DFT results

ordered Mg0.5Zn0.5I (P6_3/mmc, no. 194) by PET-OMAD-S (machine-learned potential) => volume 37.9 A^3/atom
B2 rhodium aluminide (Pm-3m, no. 221), -2% biaxial strain parallel to (111) by optPBE-vdW => volume 13.3 A^3/atom
Pd2CuZn6 (P-62m, no. 189) by PBEsol (remark: without LO-TO splitting) => highest Γ-point phonon frequency 210 cm-1
Rb4ZnAs2 (R-3m, no. 166) by LDA => hole conductivity effective mass (directional harmonic mean) 1.470 m0
Sn2Pb3Si3 (R3m, no. 160) by r²SCAN => DOS within ~0.2 eV of E_F 0.413 states/eV per atom
VZrCN (P4/nmm, no. 129) by MACE-MPA-0 (machine-learned potential) => Voigt–Reuss–Hill shear modulus 124.6 GPa, VRH-averaged elastic modulus E 322.5 GPa, second-order elastic constant C11 481.8 GPa, second-order elastic constant C12 201.6 GPa, second-order elastic constant C13 150.1 GPa, second-order elastic constant C33 399.2 GPa
MgBe2P2 (P-3m1) by PBEsol => volume 14.1 A^3/atom
HfTaNb4N6 (P-6m2, no. 187) by PET-MAD-S 1.6 (machine-learned potential) => second-order elastic constant C44 174.4 GPa, Poisson's ratio from the Hill-averaged bulk and shear moduli 0.203, longitudinal acoustic velocity (polycrystalline average) 6.853 km s⁻¹, transverse elastic wave velocity in the polycrystal 4.184 km s⁻¹, Θ_D (elastic) 622.4 K
Fr2SbIBr4 (I4mm, no. 107) by HSE06 => formation energy -1.31 eV per atom
CoInO4 (P2_1/c, no. 14), keeping the IrInO4 lattice by LDA => magnetic moment 0.33 μB per atom
Sc2MnAgC (P4/mmm, no. 123), +0.5% strain applied along the [001] axis by PBEsol => magnetic moment 0.00 μB per atom
CuAu5Ga2 (I4/mmm, no. 139) by r²SCAN => volume 16.4 A^3/atom